First-principles data

| crystal | system | method | remark | energy change on replacing one aluminum atom with nitrogen drawn from gaseous NH₃ less 3/2 H₂, the removed atom going to solid aluminum [eV] |
|---|---|---|---|---|
| Al-terminated Al₃Ta(110) slab with N substituted at one Al site 5.3 Å below the surface | optimized geometry has N off its nominal site | rev-vdW-DF2 | this method missed its lab check on pure metals | 2.22 |